Simulation summary

Q: What does r²SCAN give for AlKO6Ti2 [P4/mmm, No. 123]?
A: The electron band mass is 0.46 mₑ.

Task: estimate the GGA-PBEsol result for ordered ZnS0.75Te0.25 [Cm, No. 8].
Answer: electron band mass 0.15 mₑ